First-principles data

According to DFT (PBEsol), BaCuCrTeS₂ in P2₁/m has a magnetic moment per atom of 0.50 μ_B/atom.